Simulation summary

1. orthorhombic PbGe₂S₄ [Ama2]: r2SCAN+rVV10 cell volume per atom 24 Å³ per atom
2. ThAu2Be2 [I4/mmm], element: Au: PBEsol, harmonic lowest zone-centre optic phonon wavenumber calculated with PBEsol (negative when imaginary) 63 cm^-1, PBEsol wavenumber of the highest mode at q = 0 with no LO-TO correction 452 cm^-1, min ωph(q) over cell-doubling q (PBEsol, < 0 if imaginary) 30 cm^-1, PBEsol minimum phonon frequency ω_min (negative if imaginary, otherwise set to 0) 0 cm^-1, highest phonon frequency calculated with PBEsol 452 cm^-1, PBEsol mean phonon frequency ⟨ω⟩ 194 cm^-1
3. monoclinic Ge₃F₈ [C2/m]: r2SCAN calculated density 3.90 g cm⁻³, decomposition energy (negative if stable) 12 meV per atom, atomisation energy per atom 4.07 eV per atom
4. cubic LiZrOsSn [F4̄3m]: r2SCAN calculated density 9.95 g cm⁻³, atomisation energy per atom 5.08 eV per atom, total density of states (TDOS) at EF 1.059 per eV per atom
5. Ag2Bi2SeS3 [Imm2]: HSE06 cell volume per atom 24 Å³ per atom
6. CdSiP2 [Pmc21]: r2SCAN+rVV10 E_f -0.2 eV per atom [measured: CdSiP2 (I-42d): formation enthalpy -108.8 kJ/mol]
7. tetragonal LaCo₂SiB [I4mm]: r2SCAN cell volume per atom 15 Å³ per atom
8. orthorhombic KCuZrTe₃ [Cmcm], temperature: 300, doping: 20: r2SCAN Fermi surface complexity factor at room temperature for an electron concentration of 10²⁰ cm⁻³ 9.2, ratio of the maximum n-type power factor along the best axis to the worst-axis power factor at the same carrier concentration and 300 K 1000, complexity factor (p-type, 10²⁰ carriers/cm³, 300 K) 2.6, two-signed Seebeck coefficient at room temperature 0 μV/K
9. hexagonal HfI₃ [P6₃/mcm]: r2SCAN+D4 width of the transparency window above the lowest plasmon 1.82 eV, width of the photon-energy interval showing hyperbolic behaviour 1.20 eV, C* 7, L* value 45, a* (CIE 1976 L*a*b*) -2, b* value -7
10. monoclinic Na₂ZnGeO₄ [Pc]: G0W0@r2SCAN (with r2SCAN's spin-orbit coupling added) theoretical direct bandgap Eg,dir (G0W0 with SOC) 5.74 eV, smallest vertical gap minus band gap by single-shot GW including spin-orbit effects 0.07 eV
11. orthorhombic CaAl₂Se₄ [Cccm]: r2SCAN cell volume per atom 25 Å³ per atom
12. tetragonal Cs₃Pb₂Br₂Cl₅ [I4/mmm]: HSE06 theoretical energy gap 3.1 eV
13. ReAsTe [Pmn21]: HSE06 theoretical energy gap 0.3 eV
14. CuHgSeCl [Pbam]: r2SCAN with independent particles and HSE06's gap, where absorption reaches 1 per μm (remark: 0.35 eV above the gap) photon energy at which the absorption coefficient reaches 1 μm⁻¹ 1.92 eV
15. NaSi2N3 [Cmc21]: r2SCAN total magnetic moment per atom 0.0 μB/atom
16. Hf3W2Ga3H [P63/mcm]: a learned potential, at 300 K with vibrations, on a structure that the potential relaxed and DFT didn't finite-temperature volume V at room temperature (MLIP, vibrations included) 15.68 Å³ per atom